Simulation summary

At the HSE06 + SOC level, electrons as charge carriers in orthorhombic ZnBeTe<sub>2</sub> [Pmn2<sub>1</sub>, #31] shows a Seebeck coefficient at 300 K and a carrier concentration of 1e+18 cm⁻³ of -432 μV/K, a Seebeck coefficient at 300 K and a carrier concentration of 1e+19 cm⁻³ of -240 μV/K, a Seebeck coefficient at 300 K and a carrier concentration of 1e+20 cm⁻³ of -108 μV/K and a Seebeck coefficient at 300 K and a carrier concentration of 1e+21 cm⁻³ of -46 μV/K.

At the r2SCAN + SOC level, p-type conduction in cubic CaPd<sub>3</sub>Ti<sub>4</sub>O<sub>12</sub> [Im-3, #204] (remark: The undoped crystal's own electrons and holes change the coefficient by 10 μV/K or more up to 10¹⁹ per cm³ at 600 K and up to 10²⁰ at 900 K, and the second set's often at heavier doping and lower temperature too. Those values, of which some even have their sign reversed, hang on the gap, and on giving electrons and holes the same relaxation time. r2SCAN usually makes a gap too narrow. HSE06 gives these bands a gap of 2.12 eV; The holes are so heavy that they may hop rather than move in bands, which the calculation assumes) shows a Seebeck coefficient at 300 K and a carrier concentration of 1e+18 cm⁻³ of 762 μV/K, a Seebeck coefficient at 300 K and a carrier concentration of 1e+19 cm⁻³ of 564 μV/K, a Seebeck coefficient at 300 K and a carrier concentration of 1e+20 cm⁻³ of 366 μV/K and a Seebeck coefficient at 300 K and a carrier concentration of 1e+21 cm⁻³ of 173 μV/K.

According to HSE06 + SOC, electrons in AgCd2InSe4 [I-42m] has a Seebeck coefficient at 300 K and a carrier concentration of 1e+18 cm⁻³ of -212 μV/K and a Seebeck coefficient at 300 K and a carrier concentration of 1e+19 cm⁻³ of -71 μV/K.

According to HSE06 + SOC, p-type conduction in rhombohedral Ti<sub>2</sub>FeNiSb<sub>2</sub> [R3m, #160] has a Seebeck coefficient at 300 K and a carrier concentration of 1e+18 cm⁻³ of 638 μV/K, a Seebeck coefficient at 300 K and a carrier concentration of 1e+19 cm⁻³ of 441 μV/K, a Seebeck coefficient at 300 K and a carrier concentration of 1e+20 cm⁻³ of 256 μV/K and a Seebeck coefficient at 300 K and a carrier concentration of 1e+21 cm⁻³ of 117 μV/K.